Benchmark for V3O7 (C2/c)

### Density
| source | value | notes |
|---|---|---|
| r²SCAN+U | 3.59 g/cm³ | calculated |
| expt. | 3.61 g/cm³ | - |
| expt. | 3.58 g/cm³ | - |

### Formation energy
| source | value | notes |
|---|---|---|
| r²SCAN+U | -2.347 eV/atom | calculated |
| expt. | -2327.9 kJ/mol, or -2.4127 eV/atom | formation enthalpy, 298 K |